Calculated properties

r²SCAN run on NiMnAs (P6̄2m) finished: highest phonon frequency = 282 cm-1, mean phonon frequency = 166 cm-1, Debye temperature of the mean phonon frequency = 319 K, widest phonon gap = 0 cm-1, zero point energy = 30.9 meV/atom, isochoric specific heat at 298 K = 0.374 J/(g K)
r²SCAN+rVV10 run on Y3In3TiS8 (R-3m) (remark: may be too low, without LO-TO splitting) finished: highest phonon frequency = 331 cm-1
r²SCAN run on ZnMnLa₂As₂O₂ (P4̄m2) finished: highest phonon frequency = 528 cm-1, highest longitudinal phonon frequency at gamma = 520 cm-1, mean phonon frequency = 200 cm-1, Debye temperature of the mean phonon frequency = 384 K, widest phonon gap = 16 cm-1, zero point energy = 37.2 meV/atom
r²SCAN+rVV10 run on RbGdSe2 (R-3m) finished: highest phonon frequency = 197 cm-1, highest longitudinal phonon frequency at gamma = 196 cm-1, mean phonon frequency = 111 cm-1, Debye temperature of the mean phonon frequency = 213 K, widest phonon gap = 0 cm-1, zero point energy = 20.7 meV/atom
r²SCAN+U run on UCsCl₄ (C2/c) finished: highest phonon frequency = 255 cm-1, mean phonon frequency = 125 cm-1, Debye temperature of the mean phonon frequency = 240 K, widest phonon gap = 13 cm-1, zero point energy = 23.2 meV/atom, isochoric specific heat at 298 K = 0.281 J/(g K)
r²SCAN+rVV10 run on AlCuGeTe₄ (I4̄) finished: highest phonon frequency = 329 cm-1, highest longitudinal phonon frequency at gamma = 325 cm-1, mean phonon frequency = 144 cm-1, Debye temperature of the mean phonon frequency = 276 K, widest phonon gap = 53 cm-1, zero point energy = 26.8 meV/atom
r²SCAN+rVV10 run on Ga₅AgSe₈ (P4̄2m) finished: highest phonon frequency = 290 cm-1, mean phonon frequency = 156 cm-1, Debye temperature of the mean phonon frequency = 299 K, widest phonon gap = 9 cm-1, zero point energy = 28.9 meV/atom, isochoric specific heat at 298 K = 0.303 J/(g K)
r²SCAN+rVV10 run on Sr2CaS3 (P-3m1) finished: highest phonon frequency = 320 cm-1, highest longitudinal phonon frequency at gamma = 320 cm-1, mean phonon frequency = 176 cm-1, Debye temperature of the mean phonon frequency = 338 K, widest phonon gap = 0 cm-1, zero point energy = 32.7 meV/atom
r²SCAN run on Al₂CuO₄ (I4₁/amd) finished: highest phonon frequency = 776 cm-1, highest longitudinal phonon frequency at gamma = 776 cm-1, mean phonon frequency = 434 cm-1, Debye temperature of the mean phonon frequency = 834 K, widest phonon gap = 0 cm-1, zero point energy = 80.8 meV/atom
r²SCAN run on ScY₃O₆ (R3̄) finished: highest phonon frequency = 658 cm-1, highest longitudinal phonon frequency at gamma = 652 cm-1, mean phonon frequency = 334 cm-1, Debye temperature of the mean phonon frequency = 640 K, widest phonon gap = 16 cm-1, zero point energy = 62.1 meV/atom
r²SCAN+rVV10 run on ethylene glycol (C₂H₆O₂) finished: highest phonon frequency = 3360 cm-1, highest longitudinal phonon frequency at gamma = 3360 cm-1, mean phonon frequency = 1285 cm-1, Debye temperature of the mean phonon frequency = 2465 K, widest phonon gap = 1462 cm-1, zero point energy = 239.0 meV/atom
r²SCAN run on CsPO₂N₂H₄ (P4₃2₁2) finished: highest phonon frequency = 3480 cm-1, highest longitudinal phonon frequency at gamma = 3480 cm-1, mean phonon frequency = 962 cm-1, Debye temperature of the mean phonon frequency = 1845 K, widest phonon gap = 1718 cm-1, zero point energy = 178.8 meV/atom
r²SCAN run on Zn₂BaP₂ (I4/mmm) (remark: may be too low, without LO-TO splitting) finished: highest phonon frequency = 320 cm-1
r²SCAN run on KIn₃Cr₂O₁₄H₆ (R3̄m) finished: highest phonon frequency = 3628 cm-1, highest longitudinal phonon frequency at gamma = 3623 cm-1, mean phonon frequency = 669 cm-1, Debye temperature of the mean phonon frequency = 1283 K, widest phonon gap = 2534 cm-1, zero point energy = 124.4 meV/atom
r²SCAN+rVV10 run on CsKNaSb (P-3m1) finished: highest phonon frequency = 163 cm-1, highest longitudinal phonon frequency at gamma = 163 cm-1, mean phonon frequency = 89 cm-1, Debye temperature of the mean phonon frequency = 171 K, widest phonon gap = 12 cm-1, zero point energy = 16.5 meV/atom
r²SCAN run on RuSiP₃O₁₁ (R3̄c) finished: highest phonon frequency = 1324 cm-1, highest longitudinal phonon frequency at gamma = 1324 cm-1, mean phonon frequency = 545 cm-1, Debye temperature of the mean phonon frequency = 1045 K, widest phonon gap = 80 cm-1, zero point energy = 101.4 meV/atom
r²SCAN run on ordered TiGe₀.₅Si₁.₅ (C222₁) finished: highest phonon frequency = 418 cm-1, mean phonon frequency = 255 cm-1, Debye temperature of the mean phonon frequency = 488 K, widest phonon gap = 0 cm-1, zero point energy = 47.4 meV/atom, isochoric specific heat at 298 K = 0.519 J/(g K)
r²SCAN run on Al₂CaS₄ (Fddd) finished: highest phonon frequency = 533 cm-1, highest longitudinal phonon frequency at gamma = 530 cm-1, mean phonon frequency = 258 cm-1, Debye temperature of the mean phonon frequency = 495 K, widest phonon gap = 34 cm-1, zero point energy = 48.0 meV/atom
r²SCAN run on Sr2Cu2S3 (C2/m) finished: highest phonon frequency = 322 cm-1, highest longitudinal phonon frequency at gamma = 318 cm-1, mean phonon frequency = 165 cm-1, Debye temperature of the mean phonon frequency = 316 K, widest phonon gap = 11 cm-1, zero point energy = 30.7 meV/atom
r²SCAN run on ordered Ba₀.₂Sr₀.₄Ca₀.₄F₂ (I4/mmm) finished: highest phonon frequency = 425 cm-1, highest longitudinal phonon frequency at gamma = 425 cm-1, mean phonon frequency = 222 cm-1, Debye temperature of the mean phonon frequency = 425 K, widest phonon gap = 0 cm-1, zero point energy = 41.2 meV/atom
r²SCAN run on CaN₂ (I4/mmm) (remark: may be too low, without LO-TO splitting) finished: highest phonon frequency = 1520 cm-1
r²SCAN+rVV10 run on MnTeSe₄ (C2/m) finished: highest phonon frequency = 262 cm-1, mean phonon frequency = 136 cm-1, Debye temperature of the mean phonon frequency = 260 K, widest phonon gap = 0 cm-1, zero point energy = 25.2 meV/atom, isochoric specific heat at 298 K = 0.288 J/(g K)
r²SCAN+rVV10 run on CaCl2-type CaBr2 (Pnnm) finished: highest phonon frequency = 262 cm-1, highest longitudinal phonon frequency at gamma = 262 cm-1, mean phonon frequency = 119 cm-1, Debye temperature of the mean phonon frequency = 228 K, widest phonon gap = 16 cm-1, zero point energy = 22.1 meV/atom
r²SCAN run on Mo₂EuKO₈ (P1̄) finished: highest phonon frequency = 973 cm-1, highest longitudinal phonon frequency at gamma = 972 cm-1, mean phonon frequency = 356 cm-1, Debye temperature of the mean phonon frequency = 683 K, widest phonon gap = 213 cm-1, zero point energy = 66.2 meV/atom